| Formula | Space group | Case | Functional | Remark | Quadrupole coupling eQVzz/h of ²⁷Al [MHz] | Field-gradient asymmetry η | Net spin on the atom (in its Voronoi cell) [electrons] | Net s spin on the atom (in its PAW sphere) [electrons] | Net d spin on the atom (in its PAW sphere) [electrons] |
|---|---|---|---|---|---|---|---|---|---|
| wurtzite AlN | P63mc | Ga on Al's site next to Ge on Al's site, charge 0, spin 1/2, about Cs symmetry, nucleus: Al with 4 N at 1.89 to 1.91 Å, 2.93 Å from the atom with the most spin, mean of 2 alike | HSE06 | this charge is never the stable one | -1.74 | 0.28 | 0.031 | -0.001 | 0.003 |